| formula | symmetry | case | functional | remark | frequency of the lowest Γ-point optical mode (negative values denote imaginary frequencies) [1/cm] |
|---|---|---|---|---|---|
| CuAgCdGeS2Te2 | C2 | on the lattice of CuAgCdSiS2Te2 | DFT (r2SCAN) | - | 21.86 |
| TaLaBa2O6 | R-3, rhombohedral | -2.4% isotropic strain within the (10-10) plane | DFT-PBEsol | - | 78.18 |
| TaYN2O | Ima2, orthorhombic | - | SevenNet-0 (machine-learned potential) | - | 41.41 |
| PdKCsGe2 | P-6m2, hexagonal | +2% isotropic strain within the (10-10) plane | DFT-PBEsol | - | 21.61 |
| Co2TaTiSi2 | Amm2, orthorhombic | - | DFT-PBEsol | - | 100.2 |
| IrSi | P4/nmm, tetragonal | - | PET-OMat-S (machine-learned potential) | - | 87.02 |
| AlInAg2SeS3 | P1, triclinic | - | DFT-PBEsol | - | 26.73 |
| Pd2PtSi2 | P4/mbm, tetragonal | - | DFT-PBEsol | - | 64.31 |
| Zn3AuSc3Si2 | P-62m, hexagonal | - | PET-MAD-S 1.6 (machine-learned potential) | - | 103.3 |
| W2N | P63/mmc | +4.5% biaxial strain in the (10-10) plane | BEEF-vdW | - | 45.14 |
| GaAl2SbP2 | Cm | - | DFT-PBEsol | - | 73.52 |
| Ge5SSe3Te | R3m, rhombohedral | -1% isotropic strain within the (0001) plane | DFT-PBEsol | doubtful: it relaxed to a cell whose proportions differ from the given one's by over 8% | 45.87 |